r²SCAN+rVV10 run on ferroelectric Pca2_1 Hf₀.₅Zr₀.₅O₂(111) film sandwiched between Ru(0001) electrodes under short-circuit conditions, 6 cation planes thick, ordered alloy, hcp Ru strained to fit the film, abrupt single-domain model, polarization counted from cubic fluorite, with 1/2 O removed and 1/2 N added for each outermost cation at its top interface, polarized toward the top interface, at the interface that the polarization points toward (remark: not checked against measurements) finished: areal density of contacts between zirconium in the film and ruthenium in the electrode = 19.9 per nm², closest Zr(film)···Ru(electrode) contact = 2.67 Å, average Zr(film)–Ru(electrode) contact distance = 3.32 Å, areal density of contacts between hafnium in the film and ruthenium in the electrode = 17.7 per nm², closest Hf(film)···Ru(electrode) contact = 2.79 Å, average Hf(film)–Ru(electrode) contact distance = 3.23 Å
r²SCAN+rVV10 run on ferroelectric orthorhombic (Pca2_1) Hf₀.₅Zr₀.₅O₂(001) sandwiched between RuAl(110) electrodes under short-circuit conditions, 6 cation planes thick, ordered alloy, CsCl-type RuAl strained to fit the film, abrupt single-domain model, polarization counted from cubic fluorite, at the interface that the polarization points toward (remark: not checked against measurements; the film reconstructed here) finished: areal density of contacts between zirconium in the film and ruthenium in the electrode = 7.6 per nm², closest Zr(film)···Ru(electrode) contact = 2.48 Å, average Zr(film)–Ru(electrode) contact distance = 3.02 Å, areal density of contacts between hafnium in the film and ruthenium in the electrode = 7.6 per nm², closest Hf(film)···Ru(electrode) contact = 2.59 Å, average Hf(film)–Ru(electrode) contact distance = 3.10 Å